Computed values

Compound; Space group; System; Method; Remark; Formation enthalpy [eV]
Ba₂TlNbO₆; R-3; neutral vacancy on the Nb sublattice, 40-atom supercell, referenced to the pure elements; DFT-PBEsol; -; 16.42
Au2Ag5Al; Pbam; neutral Ag-on-Al antisite, 32-atom cell, from the pure elements; DFT-HSE06; doubtful: it includes the strain energy of another functional's geometry; 0.46
SrCa3Zn8; P3m1; neutral H interstitial, 36-atom cell, from the pure elements; DFT-r2SCAN; -; -0.11
Mg₄La₂IrCu; Amm2; neutral O in an interstitial position, 24-atom supercell, referenced to the pure elements; vdW-DF-cx; doubtful: it includes the strain energy of another functional's geometry; -5.04
MnPd₁₄Ag; P4/mmm; neutral vacancy on the Pd sublattice (site 2 of 5), 32-atom supercell, referenced to the pure elements; DFT-PBEsol; -; 1.38
Ni₃AuInBi; P3m1; neutral vacancy on the Ni sublattice (next to 3 Au, 3 Bi, 2 In and 6 Ni), 36-atom supercell, referenced to the pure elements; DFT-HSE06; doubtful: it includes the strain energy of another functional's geometry; -0.38
Fe₃Co₄Ni₅; P-4m2; neutral Co-on-Ni antisite (site 3 of 3), 48-atom supercell, referenced to the pure elements; DFT-r2SCAN; doubtful: it includes the strain energy of another functional's geometry; 0.17
MgZn7SSe7; Cm; neutral Se vacancy (site 5 of 5), 32-atom cell, from the pure elements; DFT-PBEsol; -; 3.50
Mg₃AgZn₈; P3m1; neutral vacancy on the Mg sublattice (next to 3 Ag, 1 Mg and 12 Zn), 36-atom supercell, referenced to the pure elements; BEEF-vdW; -; 0.96
dititanium carbide; P-3m1; neutral Ti self-interstitial, Ti-rich limit, 27-atom supercell; DFT-r2SCAN; -; 3.94
La₈Ge₅Sb; I-4; neutral vacancy on the Ge sublattice (site 2 of 2), 28-atom supercell, referenced to the pure elements; optB86b-vdW; doubtful: it includes the strain energy of another functional's geometry; 2.95
KMgAuSe₂; P2/c; neutral O in an interstitial position, 30-atom supercell, referenced to the pure elements; DFT-r2SCAN; -; -1.10